DFT results

At the r2SCAN with HSE06 band edges level, N on O's site in LiZn(CO3)(OH) [Pmn21] (site 2a at 0 0.15 0.2) (remark: further charges may be stable) shows a transition level above valence band (0/-1) of 2.91 eV and a transition level below conduction band (0/-1) of 3.01 eV.